{"formula": "NaInO2", "sg": "R-3m", "xc": "r2SCAN", "atomic volume [Å³ per atom]": 12.4}
{"formula": "Pt2Ti9N8", "sg": "R-3m", "xc": "r2SCAN", "atomic volume [Å³ per atom]": 10.5}
{"formula": "B1 calcium monoselenide", "xc": "r2SCAN+rVV10", "atomic volume [Å³ per atom]": 25.8}
{"formula": "CaSn2Sb2", "sg": "R-3m", "xc": "r2SCAN+rVV10", "atomic volume [Å³ per atom]": 30.4}
{"formula": "Y11MnGa20O48", "sg": "C2", "xc": "r2SCANh", "atomic volume [Å³ per atom]": 11.5}
{"formula": "MgGa4SnTe4I4", "sg": "P3m1", "xc": "r2SCAN", "atomic volume [Å³ per atom]": 34.8}
{"formula": "Cs2Be17FeHf18Te18", "sg": "C2", "xc": "r2SCAN+rVV10", "atomic volume [Å³ per atom]": 24.9}
{"formula": "strontium ferrate(VI) (SrFeO4)", "sg": "Pnma", "xc": "r2SCAN", "atomic volume [Å³ per atom]": 13.7}